## ordered Ba0.5Sr0.5Te(10-10) surface (R-3m), 8.3 Å film
HSE06 results
surface energy: 0.70 J/m2

## Rh4CoNi5 (C2/m), (100) surface, 12.8 Å film
HSE06 results
remark: doubtful: it includes the strain energy of another functional's geometry
surface energy: 1.76 J/m2

## LaRhGa(100) surface (P4/nmm), 6.4 Å film
HSE06 results
remark: doubtful: it includes the strain energy of another functional's geometry
surface energy: 1.05 J/m2

## SrIrNiSb2 (P4/nmm), (100) surface, 6.8 Å film
r2SCAN results
surface energy: 0.86 J/m2

## Mn2Pt6Ni(001) surface (Fmmm), 11.6 Å film
LDA results
remark: not the ground state; doubtful: it includes the strain energy of another functional's geometry
surface energy: 2.58 J/m2

## RhCoPt2(10-10) surface (R-3m), 7.8 Å film
MACE-MPA-0 (machine-learned potential) results
surface energy: 2.00 J/m2

## Fe2Al(110) surface (I4_1/amd), 7.6 Å film
MACE-MPA-0 (machine-learned potential) results
surface energy: 2.15 J/m2

## Cs2NiBr5(100) surface (I4mm), 15.0 Å film
r2SCAN results
surface energy: 0.13 J/m2

## ordered Ga0.2Al0.8As0.2Sb0.8(100) surface (Imm2), 8.6 Å film
HSE06 results
surface energy: 0.61 J/m2

## BeZn4Se3Te2(100) surface (Imm2), 8.1 Å film
r2SCAN+SOC results
remark: doubtful: it includes the strain energy of another functional's geometry
surface energy: 0.34 J/m2

## Pt8Ge(001) surface (I4/mmm), 7.9 Å film
HSE06 results
remark: doubtful: it includes the strain energy of another functional's geometry
surface energy: 1.78 J/m2

## MgZrRh(100) surface (P4/nmm), 6.5 Å film
HSE06 results
remark: doubtful: it includes the strain energy of another functional's geometry
surface energy: 1.60 J/m2

## Sr6ZnBi2(10-10) surface (P-62m), 7.6 Å film
HSE12 results
remark: doubtful: it includes the strain energy of another functional's geometry
surface energy: 0.39 J/m2

## CsIF(110) surface (I4/mmm), 12.3 Å film
r2SCAN results
surface energy: 0.08 J/m2

## iridium monoboride(100) surface (P4/nmm), 4.3 Å film
MACE-MPA-0 (machine-learned potential) results
surface energy: 2.24 J/m2

## Ca3Bi2Sb(10-10) surface (P6_3/mcm), 7.2 Å film
PBEsol results
surface energy: 0.62 J/m2

## WSi2O6(001) surface (C2/c), 4.8 Å film
PBEsol results
surface energy: 1.36 J/m2

## RbKPt2O4 (Amm2), (010) surface, 4.7 Å film
LDA results
remark: doubtful: it includes the strain energy of another functional's geometry
surface energy: 0.30 J/m2

## Ca2NiWO6 (P21/c), (010) surface, 8.3 Å film
r2SCAN+rVV10 results
surface energy: 1.71 J/m2

## LaSnO (P4/nmm), (100) surface, 8.1 Å film
r2SCAN results
surface energy: 0.67 J/m2

## NbIr8 (I4/mmm), (110) surface, 17.4 Å film
r2SCAN results
surface energy: 3.00 J/m2

## NbFeNiGa (I-4m2), (100) surface, 7.7 Å film
mBEEF results
remark: doubtful: it includes the strain energy of another functional's geometry
surface energy: 2.46 J/m2

## LaNi4Ge2(101) surface (I4/mcm), 13.1 Å film
optPBE-vdW results
remark: doubtful: it includes the strain energy of another functional's geometry
surface energy: 1.42 J/m2

## CoCu2Al (C2/m), (010) surface, 8.1 Å film
PBEsol results
surface energy: 2.19 J/m2